DFT results

Within r2SCAN meta-GGA, the Zn–As complex (ZnGa–AsN) in wurtzite gallium nitride (P63mc) (defect charge of -1) is found to have a Bader charge of N (mean over 3 atoms 2.5 Å from the defect's centre) of -1.60 e, a Bader charge of Ga (mean over 3 atoms 2.9 Å from the defect's centre) of 1.39 e, a Bader charge of Ga (one atom 3.0 Å from the defect's centre) of 1.63 e, a Bader charge of N (one atom 3.2 Å from the defect's centre) of -1.61 e, a Bader charge of Ga (mean over 2 atoms 3.2 Å from the defect's centre) of 1.62 e and a Bader charge of Ga (mean over 2 atoms 3.3 Å from the defect's centre) of 1.62 e.